KLuHf2O6 (space group Amm2), at 15 GPa
functional: DFT-PBE
orientationally averaged effective hole mass (harmonic average): 1.518 m₀